DFT results

r²SCAN run on In5IrSr [P4/mmm], (100) slab, half a plane of In termination above SrIrIn2 finished: tensile surface stress τ averaged over in-plane directions = 0.9 N/m
r2SCAN+U run on NbMnF6 [P-1], (101) slab, F termination above 2 F, from the bulk band edges finished: E_vac − E_CBM = 4.4 eV
r²SCAN run on SrGeO3 [Pm-3m] finished: distance between the nearest germanium and oxygen atoms = 1.90 Å, distance between the nearest strontium and oxygen atoms = 2.69 Å
r²SCAN run on Fe3Sc2Si [P6_3/mmc], neutral Fe monovacancy, Fe-rich conditions finished: unrelaxed formation energy E_f = 2.61 eV, change in total magnetic moment = 1.5 μ_B
HSE06 run on c-indium sesquioxide, C–Ge defect pair (C_O–Ge_In) (remark: at or just beyond a band edge in HSE06) finished: transition level ε(+3/0) measured from the VBM = 2.71 eV, transition level ε(+3/0) measured down from the CBM = -0.11 eV
r2SCAN with HSE06 band edges run on BiSnSbO6 [P312], Ni on Sn's site (remark: further charges may be stable) finished: number of unpaired electrons in the 0 charge state = 0.00, number of unpaired electrons in the -1 charge state = 1, number of unpaired electrons in the -2 charge state = 2
r2SCAN+rVV10 run on AcCl3 (actinium trichloride) [P6_3/m], (11-20) slab, Cl termination above Cl, from the bulk band edges finished: ionization potential = 8.2 eV
HSE06 run on wurtzite aluminum nitride, Si interstitial migration, neutral (remark: this method missed its lab check) finished: hopping barrier within the (0 0 1) plane = 0.66 eV
r2SCAN+rVV10 with HSE06 band edges run on chalcostibite copper antimony disulfide, Sb self-interstitial, at the defect's most favorable μ limit (remark: further charges may be stable) finished: formation energy ΔE_f with the Fermi level at the center of the bandgap = 2.54 eV
r2SCAN+rVV10 with HSE06 band edges run on Ta3In2Cl9 [C2/m], Ta monovacancy, 8j site at (0.13, 0.4, 0.14), most favorable growth conditions for the defect (remark: further charges may be stable) finished: E_f(q = 0, E_F = E_VBM) = 2.81 eV, E_f(q = -1, E_F = E_VBM) = 3.22 eV, E_f(q = -2, E_F = E_VBM) = 3.83 eV, E_f(q = -3, E_F = E_VBM) = 5.37 eV
r2SCAN with HSE06 band edges run on HoAsO4 [I41/amd], Cl on O's site (remark: 4f levels left out) finished: transition level ε(+1/-1) measured from the VBM = 3.57 eV, transition level ε(+1/-1) measured down from the CBM = 2.50 eV
HSE06 run on Ba5Sb4 [Cmce], (201) slab, half a plane of Ba termination above Ba and 2 Sb, from the bulk band edges finished: ionization potential = 3.2 eV
r2SCAN with HSE06 band edges run on GaF3 [R-3c], Ce on Ga's site finished: number of unpaired electrons in the +1 charge state = 0.00, number of unpaired electrons in the 0 charge state = 1
r2SCAN+U run on Rb2LiVCl6 [C2/m], (100) surface, ending in Rb over Cl finished: tensile surface stress τ averaged over in-plane directions = 0.1 N/m
r²SCAN run on Ni2Ga3 [P-3m1], (10-10) surface, ending in Ga over NiGa finished: work function Φ = 4.3 eV
r2SCAN+rVV10 with HSE06 band edges run on TiCuPSe5 [P-1], Mn substitutional on Cu, 2i site, fractional coordinates 0.45, 0.73, 0.86, growth regime where this defect forms most readily (remark: further charges may be stable) finished: E_f(q = +1, E_F = E_VBM) = 1.46 eV
HSE06 run on Ga2InTe3 [C2/m], H interstitial finished: transition level ε(+1/-1) measured from the VBM = 1.06 eV, transition level ε(+1/-1) measured down from the CBM = 0.56 eV
r2SCAN on a learned potential's paths run on 2-manganese tetraphosphide, P interstitial migration, path: the easiest that leads in all three directions finished: migration barrier E_m for 3D percolation = 1.51 eV
r²SCAN run on krieselite (Al2GeO4F2), (100) slab, half a plane of O2F4 termination above 2 Al, from the bulk band edges finished: E_vac − E_CBM = 5.2 eV
r2SCAN with HSE06 band edges run on NbLi4KO5 [P-1], K monovacancy (remark: further charges may be stable) finished: PL FWHM (300 K, electron capture, initial charge 0) = 0.78 eV
r2SCAN+rVV10 run on C4H14MnN8O6 [P-1], (121) surface, ending in O over H finished: calculated energy gap at the surface = 0.49 eV
DD-RSH-CAM run on stannite SnBeCu2S4, Cu monovacancy finished: transition level ε(0/-1) measured from the VBM = 0.08 eV, transition level ε(0/-1) measured down from the CBM = 1.45 eV
HSE06 run on c-silicon, Au–Fe defect pair (Au_Si–Fe_i) (remark: shallow levels aren't counted) finished: highest thermodynamically stable charge state = 1 e, most negative thermodynamically stable charge state = -1 e
r2SCAN+rVV10 run on AuZrF6 [P-1] finished: bulk layer spacing d = 3.96 Å, shortest interlayer contact = 2.66 Å